DFT results

At the ωB97M-V//ωB97X-D3(BJ) level, the gas-phase dissociation BH(NH2)⁺ → B(NH2) + H⁺ (remark: not checked against measurements) shows a dissociation energy at 0 K of 9.53 eV. According to ωB97M-V//ωB97X-D3(BJ), CF$_3$OO⁻(g) → CF$_3$O⁻(g) + O(g) (parent molecule: trifluoromethylperoxyl radical) (remark: not checked against measurements) has a dissociation energy at 0 K of 0.61 eV. At the ωB97M-V//ωB97X-D3(BJ) level, the fragmentation pathway [GeCl$_2$(NH$_2$)]⁺ → GeCl(NH$_2$) + [Cl]⁺ (gas phase) (remark: not checked against measurements) shows a dissociation energy at 0 K of 7.20 eV. At the ωB97M-V//ωB97X-D3(BJ) level, gas-phase bond cleavage in SO$_2$Cl$_2$⁻ yielding SOCl$_2$ + O⁻ (remark: not checked against measurements) shows a dissociation energy at 0 K of 5.23 eV. At the ωB97M-V//ωB97X-D3(BJ) level, gas-phase bond cleavage in RuF(CO)$_4$⁻ yielding Ru(CO)$_4$ + F⁻ (remark: not checked against measurements) shows a dissociation energy at 0 K of 2.74 eV. According to ωB97M-V//ωB97X-D3(BJ), the gas-phase dissociation Mo(O)Et⁻ → MoEt + O⁻ (remark: not checked against measurements; a ground state's spin is unsure) has a dissociation energy at 0 K of 5.60 eV. According to ωB97M-V//ωB97X-D3(BJ), CH$_3$CF$_2$⁺ formation via neutral loss of CH$_3$ from CH$_3$CF$_2$CH$_3$⁺ in the gas phase (parent molecule: 2,2-difluoropropane) (remark: not checked against measurements) has a dissociation energy at 0 K of 0.64 eV. At the ωB97M-V//ωB97X-D3(BJ) level, the gas-phase dissociation YMe3⁺ → YMe2 + CH3⁺ (remark: not checked against measurements) shows a dissociation energy at 0 K of 4.78 eV. According to ωB97M-V//ωB97X-D3(BJ), the gas-phase dissociation AlH3(PH3)⁺ → AlH3 + PH3⁺ (remark: not checked against measurements) has a dissociation energy at 0 K of 1.28 eV. At the ωB97M-V//ωB97X-D3(BJ) level, SiF$_2$(OH)⁺ formation via neutral loss of OH from SiF$_2$(OH)$_2$⁺ in the gas phase (remark: not checked against measurements) shows a dissociation energy at 0 K of 2.10 eV. At the ωB97M-V//ωB97X-D3(BJ) level, the gas-phase Br-loss channel [BFBr$_2$]⁺ → [BFBr]⁺ + Br (remark: not checked against measurements) shows a dissociation energy at 0 K of 1.20 eV. At the ωB97M-V//ωB97X-D3(BJ) level, the gas-phase dissociation GeMeCl⁻ → GeMe⁻ + Cl (remark: not checked against measurements) shows a dissociation energy at 0 K of 4.43 eV. According to ωB97M-V//ωB97X-D3(BJ), the gas-phase dissociation Ni(dmamp)⁻ → Ni⁻ + dmamp (dmamp: 1-dimethylamino-2-methyl-2-propoxo) (remark: not checked against measurements; the double hybrid and the other functionals disagree; a ground state's spin is unsure) has a dissociation energy at 0 K of 2.94 eV. At the ωB97M-V//ωB97X-D3(BJ) level, the gas-phase dissociation SiH2(OtBu)⁺ → SiH(OtBu)⁺ + H (remark: not checked against measurements) shows a dissociation energy at 0 K of 3.70 eV. At the ωB97M-V//ωB97X-D3(BJ) level, gas-phase bond cleavage in SeO$_2$Br$_2$⁻ yielding SeOBr$_2$ + O⁻ (remark: not checked against measurements) shows a dissociation energy at 0 K of 4.52 eV. At the ωB97M-V//ωB97X-D3(BJ) level, the gas-phase dissociation Sn(allyl)Me3⁺ → Sn(allyl)Me2⁺ + CH3 (remark: not checked against measurements) shows a dissociation energy at 0 K of 1.45 eV. At the ωB97M-V//ωB97X-D3(BJ) level, gas-phase bond cleavage in WCl(NH$_2$)⁻ yielding W(NH$_2$) + Cl⁻ (remark: not checked against measurements; a ground state's spin is unsure) shows a dissociation energy at 0 K of 2.30 eV. According to ωB97M-V//ωB97X-D3(BJ), the gas-phase dissociation AlMe2Br⁺ → AlMe2⁺ + Br (remark: not checked against measurements) has a dissociation energy at 0 K of 1.14 eV. According to ωB97M-V//ωB97X-D3(BJ), the gas-phase dissociation SnH(vinyl)⁺ (rearranged) → SnH⁺ + C2H3 (remark: not checked against measurements) has a dissociation energy at 0 K of 3.40 eV. At the ωB97M-V//ωB97X-D3(BJ) level, the gas-phase dissociation ZrCl3(OEt)⁺ → ZrCl3 + OEt⁺ (rearranged) (remark: not checked against measurements) shows a dissociation energy at 0 K of 0.94 eV. At the ωB97M-V//ωB97X-D3(BJ) level, CHClI⁻(g) → CClI⁻(g) + H(g) (remark: not checked against measurements) shows a dissociation energy at 0 K of 3.52 eV. At the ωB97M-V//ωB97X-D3(BJ) level, the gas-phase dissociation SiH2(OMe)2⁺ → SiH2(OMe) + OCH3⁺ (rearranged) (remark: not checked against measurements) shows a dissociation energy at 0 K of 2.30 eV. According to ωB97M-V//ωB97X-D3(BJ), loss of PF$_3$⁺ from gaseous Cr(PF$_3$)$_3$⁺ to leave neutral Cr(PF$_3$)$_2$ (remark: not checked against measurements) has a dissociation energy at 0 K of 6.53 eV. According to ωB97M-V//ωB97X-D3(BJ), bond cleavage in isolated SnCl$_3$(O$_2$CH)⁻ giving SnCl$_3$⁻ + O$_2$CH (remark: not checked against measurements) has a dissociation energy at 0 K of 1.96 eV.